Simulation summary

Within HSE06, a pair made of a niobium-for-tin substitution and an aluminum-for-tin substitution in rutile SnO2 (charge +1, spin 1/2, about Cs symmetry, nucleus: Sn with 6 O at 2.01 to 2.22 Å, 2.22 Å from the atom with the most spin) (remark: the isotropic part lacks core polarization) is found to have an isotropic ¹¹⁹Sn hyperfine coupling constant A_iso of 91.8 MHz and an axial component b of the tin-119 hyperfine tensor (A∥ = A_iso + 2b) of 4.72 MHz.